* BiSrBaSbO6 [R3]: r²SCAN max. EO coefficient r_ij 3.34 pm/V, largest product of the cubed refractive index and the Pockels coefficient 34.3 pm/V, maximum n³r/ε with ε along the applied field 1.15 pm/V
* Li8TaO6 [P-1]: r²SCAN energy above the ground-state hull 91 meV per atom, cohesive energy per atom 4.69 eV atom⁻¹, volumetric mass density 4.27 g/cm3, formation energy with SOC -2.186 eV atom⁻¹
* SnRhMnO6 [P42nm]: PBEsol+U ν of the strongest IR band 660 cm-1, intensity of the strongest infrared line 2306 km/mol, summed IR intensity ΣI_IR 9764 km/mol, highest polar LO phonon frequency 729 cm-1
* xifengite (Fe5Si3): r²SCAN (remark: In frozen waves, with the same functional and other k-points, the mode nearest to the one at 12i cm⁻¹ lies at 99, so that frequency is doubtful) per cent change in a-axis length for a unit-cell volume change of 1 per cent 0.33, Δc/c (%) per 1% ΔV/V 0.34
* Bi2CdSr [I4/mmm], positive charge carriers (holes): HSE06+SOC peak τ-scaled power factor σS²/τ at 300 K 26 ×10¹⁰ W/(m K² s), peak τ-scaled power factor σS²/τ at 600 K 24 ×10¹⁰ W/(m K² s), peak τ-scaled power factor σS²/τ at 900 K 7.6 ×10¹⁰ W/(m K² s)
* BiGdO3 [Cm]: r2SCAN and HSE06 high-frequency dielectric constant ε_∞ 4.12, ionic dielectric constant 11.3, refractive index (RI) 2.03, birefringence δ 0.057, normal-incidence reflectivity from ε_∞ 0.115, electronic contribution to the polarizability 10.5 Å³ per formula unit
* Hf2Ni2AlSb [I-42d], holes: r2SCAN+SOC (remark: The undoped crystal's own electrons and holes change the coefficient by 10 μV/K or more up to 10¹⁹ per cm³ at 600 K and up to 10²⁰ at 900 K, and the second set's often at heavier doping and lower temperature too. Those values, of which some even have their sign reversed, hang on the gap, and on giving electrons and holes the same relaxation time. HSE06 gives these bands a gap of 0.59 eV) thermopower at 900 K for a doping level of 1e+18 cm⁻³ -252 μV K⁻¹, thermopower at 900 K for a doping level of 1e+19 cm⁻³ -119 μV K⁻¹, thermopower at 900 K for a doping level of 1e+20 cm⁻³ 355 μV K⁻¹, thermopower at 900 K for a doping level of 1e+21 cm⁻³ 214 μV K⁻¹
* NbIrSi [Pnma], holes: HSE06+SOC peak τ-scaled power factor σS²/τ at 300 K 0.0012 ×10¹⁰ W/(m K² s), peak τ-scaled power factor σS²/τ at 600 K 0.038 ×10¹⁰ W/(m K² s), peak τ-scaled power factor σS²/τ at 900 K 0.30 ×10¹⁰ W/(m K² s)